Calculated properties

At the r²SCAN+rVV10 level, the etch reaction Mo(s) + 5 CO(g) → Mo(CO)5(g) of elemental Mo in bulk form [Im-3m] shows an overall reaction energy per removed atom of -3.41 eV.
At the rev-vdW-DF2//r²SCAN+rVV10 level, the reaction Ni* + 2 Cl* + NMe3(g) → Ni vacancy + NiCl2(NMe3)(g) at a top Ni atom (originally bonded to 5 Cl) on (10-14) facet of NiCl2 (cell area 1.44 nm²) (remark: not checked against measurements) shows an overall reaction energy per removed atom of 1.57 eV.
According to rev-vdW-DF2//r²SCAN+rVV10, the reaction Zr* + 4 F* + CH3OH(g) → ZrF3(OCH3)(g) + HF(g) at the added Zr atom (originally bonded to 6 F) on β-ZrF4(100) with one added ZrF4 unit (1.54 nm² cell) (remark: r2SCAN+rVV10 missed its lab check on which materials etch) has an overall reaction energy per removed atom of 1.68 eV.
At the r²SCAN+rVV10 level, the reaction Hf* + 4 F* + Sn(acac)2(g) → Hf vacancy + HfF3(acac)(g) + SnF(acac)(g) at a top Hf atom (originally bonded to 6 F) on (100) facet of HfF4 (cell area 1.52 nm²) (remark: this method missed its lab check on which materials etch) shows an overall reaction energy per removed atom of 3.12 eV.
According to rev-vdW-DF2//r²SCAN+rVV10, the reaction Zn* + 2 F* + 2 CH3COOH(g) → Zn vacancy + Zn(CH3COO)2(g) + 2 HF(g) at a top Zn atom (originally bonded to 4 F and 1 O) on surface-fluorinated wurtzite ZnO(10-10), θ(F) = 11.9 nm⁻² (cell area 1.34 nm²) (remark: r2SCAN+rVV10 missed its lab check on which materials etch; the surface is metastable, as it has a lower form) has an overall reaction energy per removed atom of 1.83 eV.
According to rev-vdW-DF2//r²SCAN+rVV10, the etch reaction AlF3(s) + 2 pyridine(g) → AlF3(py)2(g) (py = pyridine) of bulk AlF3 [R-3c] (remark: only r2SCAN+rVV10 has a lab check's verdict) has an overall reaction energy per removed atom of 0.23 eV.
At the ωB97M-V//r²SCAN+rVV10 level, the reaction Al* + 3 HCl(g) + pyridine(g) → Al vacancy holding 3 H + AlCl3(py)(g) (py = pyridine) at a top Al atom (originally bonded to 3 O) on adsorbate-free amorphous Al2O3 (cell area 1.11 nm²) (remark: not checked against measurements; one patch of a glass that a learned potential made) shows an overall reaction energy per removed atom of -3.77 eV.
According to ωB97M-V//r²SCAN+rVV10, the reaction Hf* + 4 Cl* + 4 CH3OH(g) → Hf vacancy + Hf(OCH3)4(g) + 4 HCl(g) at a top Hf atom (originally bonded to 4 O and 3 Cl) on HfO2(-111) (monoclinic, chlorinated surface, 9.2 Cl/nm²) (cell area 1.31 nm²) (remark: r2SCAN+rVV10 missed its lab check on which materials etch; includes the strain of a crowded layer; may include a rearrangement of the surface) has an overall reaction energy per removed atom of 2.80 eV.
At the r²SCAN+rVV10 level, the etch reaction HfF4(s) + 3 HNMe2(g) → HfF(NMe2)3(g) + 3 HF(g) of solid HfF4 [C2/c] shows an overall reaction energy per removed atom of 6.17 eV.
According to ωB97M-V//r²SCAN+rVV10, the etch reaction InF3(s) + 3 H(Me2amd)(g) → In(Me2amd)3(g) + 3 HF(g) (Me2amd = N,N'-dimethylacetamidinate) of solid InF3 [R-3c] (remark: only r2SCAN+rVV10 has a lab check's verdict) has an overall reaction energy per removed atom of 2.91 eV.
According to r²SCAN+rVV10, the etch reaction 1/2 La2O3(s) + 3 HCl(g) + 2 PMe3(g) → LaCl3(PMe3)2(g) + 1.5 H2O(g) of solid La2O3 [P-3m1] (remark: the last uptake includes an O atom's return to its site) has an overall reaction energy per removed atom of -1.72 eV.
At the rev-vdW-DF2//r²SCAN+rVV10 level, the reaction Y* + 3 F* + 2 CH4(g) → Y vacancy + YF(CH3)2(g) + 2 HF(g) at a top Y atom (originally bonded to 8 F) on (010) facet of YF3 (cell area 1.66 nm²) (remark: r2SCAN+rVV10 missed its lab check on which materials etch) shows an overall reaction energy per removed atom of 10.97 eV.
According to rev-vdW-DF2//r²SCAN+rVV10, the reaction Ga* + 3 F* + 3 Sn(acac)2(g) → Ga vacancy + Ga(acac)3(g) + 3 SnF(acac)(g) at a top Ga atom (originally bonded to 5 F) on 5-coordinated surface site of GaF3 (01-12) (cell area 2.01 nm²) (remark: r2SCAN+rVV10 missed its lab check on which materials etch) has an overall reaction energy per removed atom of 2.05 eV.
According to HSE06-D3(BJ)//r²SCAN+rVV10, the reaction La* + 3 F* + 3 SiCl4(g) → La vacancy + LaCl3(g) + 3 SiFCl3(g) at a top La atom (originally bonded to 9 F) on (0001) facet of LaF3 (cell area 1.33 nm²) (remark: r2SCAN+rVV10 missed its lab check on which materials etch) has an overall reaction energy per removed atom of 4.52 eV.
According to r²SCAN+rVV10, the etch reaction Rh(s) + HCOOH(g) → Rh(HCOO)(g) + 0.5 H2(g) of bulk Rh [Fm-3m] has an overall reaction energy per removed atom of 4.65 eV.
At the ωB97M-V//r²SCAN+rVV10 level, the reaction Pb* + 2 F* + CH3OH(g) → Pb vacancy + PbF(OCH3)(g) + HF(g) at a top Pb atom (originally bonded to 7 F) on β-PbF2(111) (1.35 nm² cell) (remark: r2SCAN+rVV10 missed its lab check on which materials etch; the vacancy's form may be peculiar to r2SCAN+rVV10) shows an overall reaction energy per removed atom of 3.35 eV.
According to r²SCAN+rVV10, the etch reaction SnO2(s) + 4 Hacac(g) → Sn(acac)4(g) + 2 H2O(g) of solid SnO2 [P42/mnm] has an overall reaction energy per removed atom of 1.11 eV.
According to r²SCAN+rVV10, the reaction Mg* + 2 Hacac(g) → Mg vacancy holding 2 H + Mg(acac)2(g) at a top Mg atom (originally bonded to 5 O) on bare MgO(100) (1.41 nm² cell) (remark: this method missed its lab check on which materials etch) has an overall reaction energy per removed atom of -0.11 eV.
At the r²SCAN+rVV10 level, the etch reaction SnF4(s) + 2 HCl(g) → SnF2Cl2(g) + 2 HF(g) of bulk SnF4 [I4/mmm] shows an overall reaction energy per removed atom of 1.34 eV.
According to RPBE//r²SCAN+rVV10, the reaction Ga* + 3 F* + 2 HI(g) → Ga vacancy + GaFI2(g) + 2 HF(g) at a top Ga atom (originally bonded to 3 F and 2 O) on β-Ga2O3(010) slab with a fluorinated surface holding 11.6 F per nm² (cell area 1.37 nm²) (remark: r2SCAN+rVV10 missed its lab check on which materials etch; the surface is metastable, as it has a lower form) has an overall reaction energy per removed atom of 1.02 eV.
At the HSE06-D3(BJ)//r²SCAN+rVV10 level, the reaction Zr* + 4 F* + C2H6(g) → Zr vacancy + ZrF3(C2H5)(g) + HF(g) at a top Zr atom (originally bonded to already come out onto the surface, 6.4 Å from its site, and has 6 F) on fluorinated (-111) surface of monoclinic ZrO2 with 18.0 F atoms per nm² (with surface reconstruction, 1.33 nm² surface cell) (remark: r2SCAN+rVV10 missed its lab check on which materials etch; the surface has many rebuilt forms, and lower ones may exist; the surface is metastable, as it has a lower form) shows an overall reaction energy per removed atom of 4.78 eV.
According to ωB97M-V//r²SCAN+rVV10, the reaction Hf* + 4 F* + 4 SiBr4(g) → Hf vacancy + HfBr4(g) + 4 SiFBr3(g) at a top Hf atom (originally bonded to already come out onto the surface, 6.3 Å from its site, and has 6 F) on fluorinated (-111) surface of monoclinic HfO2 with 18.3 F atoms per nm² (with surface reconstruction, 1.31 nm² surface cell) (remark: r2SCAN+rVV10 missed its lab check on which materials etch; the surface has many rebuilt forms, and lower ones may exist; the surface is metastable, as it has a lower form) has an overall reaction energy per removed atom of 1.58 eV.
According to r²SCAN+rVV10, the etch reaction CoCl2(s) + CH4(g) → CoCl(CH3)(g) + HCl(g) of solid CoCl2 [R-3m] has an overall reaction energy per removed atom of 4.26 eV.
At the RPBE//r²SCAN+rVV10 level, the reaction In* + 3 F* + 3 Hacac(g) → In vacancy + In(acac)3(g) + 3 HF(g) at a top In atom (originally bonded to 3 O and 3 F) on fluorinated bixbyite In2O3(111), with 3.4 F per nm² (1.78 nm² cell) (remark: r2SCAN+rVV10 missed its lab check on which materials etch) shows an overall reaction energy per removed atom of 3.23 eV.